| Crystal | System | Method | C–C distance at the transition state (breaking bond) [Å] | Magnitude of the imaginary frequency at the transition state in the rigid-slab approximation [1/cm] | net QTAIM charge on the adsorbate in the transition state [e] | Zero-point energy contribution to the forward activation barrier [eV] |
|---|---|---|---|---|---|---|
| scission of surface-bound CHCCCH2CHCO into surface-bound CHCH2CCCH and CO on Rh(211) | - | rev-vdW-DF2 | 1.78 | 406 | -0.73 | -0.06 |
| the reaction ring-C5* → CCCCC* on Mo(110) | ring-C5: a ring of bare carbon atoms | rev-vdW-DF2 | 1.94 | 512 | -2.57 | -0.04 |